First-principles data

* K2Mo3ReO12 [R-3m], spin-orbit: if heavy: the bands' velocities (r²SCAN, with PBEsol's spin-orbit correction) ħω_p (r2SCAN, incl. any SOC correction) 3.61 eV
* VWC [P21212], spin-orbit: if heavy: the bands' velocities (r²SCAN, with PBEsol's spin-orbit correction) ħω_p (r2SCAN, incl. any SOC correction) 3.61 eV